First-principles data

| crystal | space group | method | V/N [Å³/atom] |
|---|---|---|---|
| tetragonal Ta2NbC3 | I4/mmm | PET-OMat-S (machine-learned potential) | 11 |